Computed values

r²SCAN+D3(BJ) gives In4Se3S in Cm an atomic volume of 28.8 Å^3/atom.
PET-OMAD-S (machine-learned potential) predicts that MoW2Sn6 in C222 has a transverse wave speed cT in a polycrystalline solid of 2.458 km/s and a θD from the mean sound velocity of 305.5 K.